crystal & symmetry & case & method & remark & result \\
\hline
Ru$_{2}$RhNiAl$_{4}$ & Pmm2, no. 25 & neutral Rh-site vacancy (VRh), 32-atom cell & r2SCAN meta-GGA & - & mean outward NN displacement Δr around the defect -0.023 Å; maximum host-atom displacement Δr$_{max}$ 0.071 Å \\
MgZn$_{2}$O$_{3}$ & C2/m, no. 12 & neutral O-site vacancy (VO) (site 2 of 4), 24-atom cell & DFT (PBEsol) & - & mean outward NN displacement Δr around the defect -0.054 Å; maximum host-atom displacement Δr$_{max}$ 0.278 Å \\
YAl$_{2}$N$_{3}$ & P$\bar{3}$m1, no. 164 & neutral Y-site vacancy (VY), 24-atom cell & DFT (PBE) & - & mean outward NN displacement Δr around the defect 0.083 Å; maximum host-atom displacement Δr$_{max}$ 0.097 Å \\
HfZrS2Te2 & - & neutral Zr-on-Hf antisite in a sheet, 36-atom cell & DFT (PBE) & doubtful: the result may have an error that comes from the set-up or the analysis & mean outward NN displacement Δr around the defect 0.039 Å \\
Zr$_{6}$MnTe$_{2}$ & P31m, no. 157 & neutral Mn-on-Te antisite defect (MnTe), 27-atom cell & DFT (PBE) & - & mean outward NN displacement Δr around the defect -0.063 Å; maximum host-atom displacement Δr$_{max}$ 0.086 Å \\
InGaSb$_{2}$ & P1, no. 1 & neutral Sb-site vacancy (VSb) (next to 2 Ga and 2 In), 36-atom cell & r2SCAN meta-GGA & - & mean outward NN displacement Δr around the defect -0.315 Å; maximum host-atom displacement Δr$_{max}$ 1.132 Å \\
WTiMo2Te8 & #25 & neutral Ti antisite on the Mo site (site 1 of 2), 24-atom cell & rev-vdW-DF2 & - & mean outward NN displacement Δr around the defect 0.010 Å; maximum host-atom displacement Δr$_{max}$ 0.103 Å \\
InGa$_{2}$AlP$_{4}$ & R3m, no. 160 & neutral P-site vacancy (VP) (site 2 of 8), 48-atom cell & DFT (PBEsol) & - & mean outward NN displacement Δr around the defect -0.209 Å; maximum host-atom displacement Δr$_{max}$ 0.390 Å \\
GeBiSb$_{3}$Se$_{7}$ & P3m1, no. 156 & neutral Se-site vacancy (VSe) (site 5 of 7), 36-atom cell & r2SCAN+rVV10 & - & mean outward NN displacement Δr around the defect -0.099 Å; maximum host-atom displacement Δr$_{max}$ 0.403 Å \\
α-Si$_{3}$N$_{4}$ & - & neutral N-site vacancy (VN) (site 4 of 4), 28-atom cell & DFT (PBEsol) & - & mean outward NN displacement Δr around the defect -0.086 Å; maximum host-atom displacement Δr$_{max}$ 0.086 Å \\
cuprite (Cu$_{2}$O) & - & neutral Cu-site vacancy (VCu), 24-atom cell & r2SCAN meta-GGA & - & mean outward NN displacement Δr around the defect -0.105 Å; maximum host-atom displacement Δr$_{max}$ 0.105 Å \\
Ga2SeS & P3m1 & neutral Se-on-S antisite (site 2 of 4), 48-atom cell & PBE+D3(BJ) & - & mean outward NN displacement Δr around the defect 0.055 Å; maximum host-atom displacement Δr$_{max}$ 0.056 Å \\
SrAg$_{2}$Si$_{2}$ & I4/mmm, no. 139 & neutral Si-site vacancy (VSi), 25-atom cell & r2SCAN meta-GGA & - & mean outward NN displacement Δr around the defect 0.132 Å; maximum host-atom displacement Δr$_{max}$ 0.156 Å \\
NaMgBO3 & C2/c & neutral Na vacancy, 36-atom cell & r2SCAN meta-GGA & - & mean outward NN displacement Δr around the defect 0.061 Å; maximum host-atom displacement Δr$_{max}$ 0.103 Å \\
PbMg$_{2}$S$_{3}$O$_{12}$ & P6$_{3}$/m, no. 176 & neutral Mg-site vacancy (VMg), 36-atom cell & DFT (PBE) & - & mean outward NN displacement Δr around the defect 0.485 Å; maximum host-atom displacement Δr$_{max}$ 0.930 Å \\
L10 NiCu & P4/mmm, no. 123 & neutral Ni-on-Cu antisite defect (NiCu), 32-atom cell & DFT (PBEsol) & - & mean outward NN displacement Δr around the defect -0.012 Å; maximum host-atom displacement Δr$_{max}$ 0.018 Å \\
CdZnO$_{2}$ & P3m1, no. 156 & neutral Cd-site vacancy (VCd), 36-atom cell & DFT (PBE) & - & mean outward NN displacement Δr around the defect 0.052 Å; maximum host-atom displacement Δr$_{max}$ 0.161 Å \\
Ge5Si & R3 & neutral Ge vacancy (site 6 of 6), 24-atom cell & DFT (PBE) & - & mean outward NN displacement Δr around the defect -0.335 Å; maximum host-atom displacement Δr$_{max}$ 0.348 Å \\
Al$_{4}$In$_{7}$GaN$_{12}$ & P3m1, no. 156 & neutral Al-site vacancy (VAl) (site 1 of 2), 24-atom cell & DFT (PBEsol) & - & mean outward NN displacement Δr around the defect 0.344 Å; maximum host-atom displacement Δr$_{max}$ 0.371 Å \\
α-Ge$_{3}$N$_{4}$ & - & neutral N-site vacancy (VN) (site 1 of 4), 28-atom cell & DFT (PBE) & - & mean outward NN displacement Δr around the defect -0.088 Å; maximum host-atom displacement Δr$_{max}$ 0.196 Å \\
Ga$_{2}$AlPAs$_{2}$ & I$\bar{4}$m2, no. 119 & neutral Al-site vacancy (VAl), under +2% of biaxial strain in the (001) plane (on the ordered crystal's own axes), 30-atom cell & DFT (PBE) & - & mean outward NN displacement Δr around the defect -0.205 Å; maximum host-atom displacement Δr$_{max}$ 0.205 Å \\
SrCaAl$_{2}$O$_{6}$ & P4/mmm, no. 123 & neutral Al-site vacancy (VAl), 30-atom cell & DFT (PBE) & - & mean outward NN displacement Δr around the defect 0.262 Å; maximum host-atom displacement Δr$_{max}$ 0.797 Å \\
SnSiO$_{4}$ & Cmmm, no. 65 & neutral O-site vacancy (VO) (4-fold site), 24-atom cell & DFT (PBEsol) & - & mean outward NN displacement Δr around the defect -0.217 Å; maximum host-atom displacement Δr$_{max}$ 0.830 Å \\
InGa$_{4}$P$_{5}$ & Cm, no. 8 & neutral Ga-site vacancy (VGa) (site 3 of 4), 30-atom cell & DFT (PBEsol) & - & mean outward NN displacement Δr around the defect -0.157 Å; maximum host-atom displacement Δr$_{max}$ 0.221 Å \\